Computed values

rev-vdW-DF2 run on O2 dissociation (O2* → 2 O*) on Ru(0001) with 9.8 preadsorbed CO per nm², in-plane cell area 1.02 nm² (remark: this method missed its lab check on clean surfaces' barriers) finished: activation barrier relative to the adsorbed reactant = 0.11 eV, reverse activation energy relative to the separately adsorbed products = 3.35 eV
RPBE//rev-vdW-DF2 run on SiFI2* → SiFI* + I* on Co/Si-terminated CoSi2(110) finished: activation barrier relative to the adsorbed reactant = 0.04 eV
r2SCAN+rVV10//rev-vdW-DF2 run on SiHCl3(ads) → SiCl3(ads) + H(ads) on TiSi2(111) (C54 phase, Si termination, I precoverage 5.9 nm⁻²), in-plane cell area 1.36 nm² (remark: the same calculation in rev-vdW-DF2 missed its lab check on clean surfaces' barriers; the layer has a lower arrangement that the search missed; the barrier may be too high, as the path starts above the reactants' lowest state; the surface itself rearranges; the layer rearranges into a higher form than its reference, and a lower one may exist) finished: activation barrier relative to the adsorbed reactant = 1.52 eV, energy of the activated complex relative to the reactant in the gas phase = 1.18 eV
rev-vdW-DF2 run on the reaction SiH3CH3* → CH3* + SiH3* on Si-terminated PtSi(011) (axes b < a < c) precovered with 4.4 PF3 per nm², 1.58 nm² cell (remark: this method missed its lab check on clean surfaces' barriers; the layer rearranges into a lower form than its reference; counts from the reactant's rearranged layer; the search may have missed a lower arrangement of the layer) finished: activation barrier relative to the adsorbed reactant = 1.26 eV
RPBE//rev-vdW-DF2 run on NbF5(ads) → NbF4(ads) + F(ads) on NbSi2(10-12) (Si termination, H precoverage 9.8 nm⁻²), in-plane cell area 1.53 nm² (remark: it may split as it lands; the layer rearranges into a higher form than its reference, and a lower one may exist) finished: activation barrier relative to the adsorbed reactant = 1.13 eV
RPBE//rev-vdW-DF2 run on the reaction SiH3Cl* → SiH3* + Cl* on Si-terminated tetragonal MoSi2(112) precovered with 1.8 C6H6 per nm², 1.65 nm² cell (remark: the reactant is unbound in this method, so this means little) finished: activation barrier relative to the adsorbed reactant = 0.79 eV
RPBE//rev-vdW-DF2 run on the reaction Ir(cod)(Cp)* → Ir(cyclo[CCHCHCHCH])(cod)* + H* on Ir(100), cod: 1,5-cyclooctadiene finished: activation barrier relative to the adsorbed reactant = 0.42 eV, energy of the activated complex relative to the reactant in the gas phase = 0.35 eV
optB88-vdW//rev-vdW-DF2 run on surface reaction BH2N(C(CH3)(NCH3))(CH3)(ads) → Me-amd(ads) + BH2(ads) on Co(0001), Me-amd: N,N'-dimethylacetamidinate (remark: the same calculation in rev-vdW-DF2 missed its lab check; a lower, chelated state may have been missed) finished: activation barrier relative to the adsorbed reactant = 0.83 eV
rev-vdW-DF2 run on the reaction Ti(C6H6)* → Ti* + C6H6* on Si/Ti-terminated Ti5Si3(0001) (remark: this method missed its lab check; the program warned about an electronic state) finished: activation barrier relative to the adsorbed reactant = 0.92 eV
optB88-vdW//rev-vdW-DF2 run on reaction SiHCl3* → SiHCl2* + Cl* on Ni-terminated δ-Ni2Si(100) (b < a < c) with 22.9 Ni per nm² preadsorbed, in-plane cell area 1.05 nm² (remark: the same calculation in rev-vdW-DF2 missed its lab check on clean surfaces' barriers; an adsorbed state may be short-lived; it may split as it lands; the saddle is mainly another motion than the bond's breaking) finished: activation barrier relative to the adsorbed reactant = 0.20 eV
optB88-vdW//rev-vdW-DF2 run on reaction Cu(hfac)2* → Cu(CF3C(O)CC(CF3)O)(hfac)* + H* on Al-terminated θ-CuAl2(001) precovered with 10.9 H per nm², 1.83 nm² cell, hfac: hexafluoroacetylacetonate (remark: the same calculation in rev-vdW-DF2 missed its lab check on clean surfaces' barriers; the surface itself rearranges; the layer rearranges into a higher form than its reference, and a lower one may exist; it may split as it lands; the barrier may be too high, as the path starts above the reactants' lowest state; a lower path, on which other bonds change too, may exist; further bonds break past the saddle) finished: activation barrier relative to the adsorbed reactant = 3.67 eV
rev-vdW-DF2 run on the reaction CCHC(O)O* → CCHCO* + O* on Pt(111) (remark: this method missed its lab check) finished: activation barrier relative to the adsorbed reactant = 1.28 eV
RPBE//rev-vdW-DF2 run on reaction Ni(tmeda)Cl2* → Ni(tmeda)Cl* + Cl* on Al/Ni-terminated NiAl(110) precovered with 21.9 Ni per nm², 1.64 nm² cell, tmeda: tetramethylethylenediamine (remark: may include the slab's own magnetism; the program warned about an electronic state; an adsorbed state may be short-lived; may be bound too weakly, as this method favours another spin; further bonds break past the saddle) finished: activation barrier relative to the adsorbed reactant = 0.08 eV
RPBE//rev-vdW-DF2 run on the reaction cyclo[C(CH3)(SiI3)CHCHCHCH]* → (MeCp)* + SiI3* on Si-terminated HfSi(210) (axes b < c < a) (remark: an adsorbate has partly split; it probably has a faster way to split; further bonds break past the saddle) finished: activation barrier relative to the adsorbed reactant = 0.24 eV
RPBE//rev-vdW-DF2 run on RuCl2(CO)3_ad → RuCl2(CO)2_ad + CO_ad on Cl-precovered RuAl(100) (Al-term., 3.7 Cl_ad/nm²), in-plane cell area 1.07 nm² (remark: the search may have missed a lower arrangement of the layer) finished: activation barrier relative to the adsorbed reactant = 1.29 eV, energy of the activated complex relative to the reactant in the gas phase = -0.96 eV, ΔE_a,app (covered − clean), with gas-phase reference states = 1.22 eV
RPBE//rev-vdW-DF2 run on SiH3Cl* → SiH2Cl* + H* step on RhSi(011) with Si termination, MnP prototype, axes b < a < c, and 8.8 Cl per nm² preadsorbed, in-plane cell area 1.58 nm² (remark: the reactant is unbound in this method, so this means little) finished: activation barrier relative to the adsorbed reactant = 1.50 eV
r2SCAN+rVV10//rev-vdW-DF2 run on reaction Rh(EtCp)(cod)* → Rh(cyclo[CH2CH2CHCHCH2CHCHCH])(EtCp)* + H* on Rh(111) precovered with 1.3 (EtCp) per nm², 1.57 nm² cell, cod: 1,5-cyclooctadiene (remark: the same calculation in rev-vdW-DF2 missed its lab check on clean surfaces' barriers; the slab's lower magnetic state isn't used) finished: activation barrier relative to the adsorbed reactant = 0.49 eV, ΔE_a,app (covered − clean), with gas-phase reference states = 0.21 eV
RPBE//rev-vdW-DF2 run on the reaction Al(C2H5)2Cl* → Al(C2H5)2* + Cl* on Al/Cu-terminated η2-CuAl(001) (axes b < c < a) finished: activation barrier relative to the adsorbed reactant = 0.53 eV, energy of the activated complex relative to the reactant in the gas phase = -0.18 eV
optB88-vdW//rev-vdW-DF2 run on reaction Ni(tmeda)Cl* → Ni(tmeda)* + Cl* on Ni/Si-terminated NiSi(010) (axes b < a < c), tmeda: tetramethylethylenediamine (remark: the same calculation in rev-vdW-DF2 missed its lab check; only an estimate, as no saddle converged) finished: activation barrier relative to the adsorbed reactant = 0.20 eV
rev-vdW-DF2 run on dissociation of adsorbed SiH3Br into adsorbed SiH3 and Br on Mo(110) (remark: this method missed its lab check; the path may rise further; it probably has a faster way to split; only an estimate, as no saddle converged) finished: activation barrier relative to the adsorbed reactant = 0.13 eV, energy of the activated complex relative to the reactant in the gas phase = -2.42 eV
RPBE//rev-vdW-DF2 run on cleavage of SiH2Cl2* into SiH2Cl* + Cl* on a NiSi2(111) slab terminated by Si and pre-covered by 1.7 PF3 per nm², in-plane cell area 1.15 nm² (remark: an adsorbed state may be short-lived; only an estimate, as no saddle converged; the reactant is unbound in this method, so this means little) finished: activation barrier relative to the adsorbed reactant = 0.73 eV
RPBE//rev-vdW-DF2 run on TaCl5(ads) → TaCl4(ads) + Cl(ads) on TaSi2(10-12) (Si termination, H precoverage 13.8 nm⁻²), in-plane cell area 1.53 nm² (remark: the surface itself rearranges; the reactant is unbound in this method, so this means little) finished: activation barrier relative to the adsorbed reactant = 1.13 eV
rev-vdW-DF2 run on reaction H2* → 2 H* on Ru/Si-terminated CsCl-type RuSi(110) precovered with 14.4 H per nm², in-plane cell area 0.97 nm² (remark: this method missed its lab check on clean surfaces' barriers; getting through the layer probably has a higher barrier) finished: activation barrier relative to the adsorbed reactant = 0.05 eV, reverse activation energy relative to the separately adsorbed products = 0.09 eV, energy of the activated complex relative to the reactant in the gas phase = -0.01 eV
r2SCAN+rVV10//rev-vdW-DF2 run on the reaction Zr(cyclo[CCHCHCHCH])(Cp)* → Zr(Cp)* + cyclo[CCHCHCHCH]* on Al-terminated D023-ZrAl3(110) (remark: the same calculation in rev-vdW-DF2 missed its lab check; an adsorbate's ring lies on the surface, and has nearly left its metal) finished: activation barrier relative to the adsorbed reactant = 1.01 eV